Computed values

RbCdAuS2 [#54] was studied in r2SCAN and r2SCAN+rVV10, where its highest polar LO phonon frequency equals 349 cm⁻¹.

Ag3AsSe4 [#31] was studied in r2SCAN and r2SCAN+rVV10, where its highest polar LO phonon frequency equals 282 cm⁻¹.

RbSm2CuSe4 [Cmcm] was studied in r2SCAN and r2SCAN+rVV10, where its highest polar LO phonon frequency equals 216 cm⁻¹.

Within r2SCAN+U and HSE06, CaNiPtO4 [#74] is found to have a highest polar LO phonon frequency of 688 cm⁻¹.

MgSn2O5 [#63] was studied in r2SCAN, where its highest polar LO phonon frequency equals 766 cm⁻¹.

NaVO(PO4) [#62] was studied in r2SCAN+U and HSE06, where its highest polar LO phonon frequency equals 1179 cm⁻¹.

Within r2SCAN+U and HSE06, honeycomb layered Na3Co2SbO6 is found to have a highest polar LO phonon frequency of 640 cm⁻¹.

Mg2SiSe4 [#121] was studied in r2SCAN and r2SCAN+rVV10, where its highest polar LO phonon frequency equals 461 cm⁻¹.